{"formula": "VSn", "sg": "I4/mmm", "xc": "RPA@r²SCAN", "relative energy E_rel (reference: P6/mmm structure) [meV/atom]": 68.80}
{"formula": "intermetallic ScZn2", "sg": "Cmmm", "xc": "LDA", "remark": "doubtful: it includes the strain energy of another functional's geometry", "relative energy E_rel (reference: P6/mmm structure) [meV/atom]": -0.30}
{"formula": "intermetallic TiCu2", "sg": "Cmcm", "xc": "LDA", "remark": "doubtful: it includes the strain energy of another functional's geometry", "relative energy E_rel (reference: P6/mmm structure) [meV/atom]": 11.39}